Within r2SCAN+U+V (U and V by linear response), AlFe3Li4O8 (R-3m, No. 166) is found to have a DFT+U+V bandgap E_g (r2SCAN functional) of 2.94 eV.

Mn2OCl2 (Fddd) (element: Mn) was studied in r2SCAN+U+V (U and V by linear response), where its DFT+U+V bandgap E_g (r2SCAN functional) equals 3.49 eV.